Calculated properties

[r²SCAN] W4Ge3 (No. 139): volumetric mass density = 13.57 g/cc, signed distance to the hull of all other phases (positive above) = 299 meV atom⁻¹, cohesive energy Ec = 5.92 eV per atom, electronic density of states at the Fermi level N(EF) = 0.38 per eV per atom
[r²SCAN+rVV10] PdTiS2 (No. 11): volumetric mass density = 5.32 g/cc, signed distance to the hull of all other phases (positive above) = 82 meV atom⁻¹, cohesive energy Ec = 4.97 eV per atom
[r²SCAN] Nb6WBi (No. 200): volumetric mass density = 10.67 g/cc, cohesive energy Ec = 6.11 eV per atom, electronic density of states at the Fermi level N(EF) = 0.744 per eV per atom
[r²SCAN+rVV10] Ni2HfZrS6 (No. 146): volumetric mass density = 5.13 g/cc, signed distance to the hull of all other phases (positive above) = 96 meV atom⁻¹, cohesive energy Ec = 5.28 eV per atom
[r²SCAN+rVV10] Al5BiP4 (No. 25): volumetric mass density = 3.62 g/cc, signed distance to the hull of all other phases (positive above) = 50 meV atom⁻¹, cohesive energy Ec = 4.08 eV per atom, electronic density of states at the Fermi level N(EF) = 0.11 per eV per atom
[r²SCAN] LaAg3Sc2O6 (No. 193): volumetric mass density = 5.79 g/cc, signed distance to the hull of all other phases (positive above) = 53 meV atom⁻¹, cohesive energy Ec = 5.54 eV per atom
[r²SCAN] BaGaSe2 (No. 12): volumetric mass density = 4.24 g/cc, cohesive energy Ec = 4.01 eV per atom
[r²SCAN+rVV10] ZrTa2O7 (C2/c): volumetric mass density = 7.72 g/cc, signed distance to the hull of all other phases (positive above) = 23 meV atom⁻¹, cohesive energy Ec = 7.57 eV per atom